GGA-PBEsol run on alpha-cristobalite SiO2 (101) surface carrying 4.9 × 10¹⁴ single silanols/cm², band of the Si-O stretch of O bonded to Hf and Si (mixed with the Hf-O stretch of O bonded to Hf and Si; one mode per cell) at the reacting site before the step O-HfI3* + H → O-HfI2* + HI (earlier: HfI4 binds at O-H and loses I as HI), lateral cell size 1.6 nm² finished: average interatomic distance in the bonds that stretch = 1.632 Å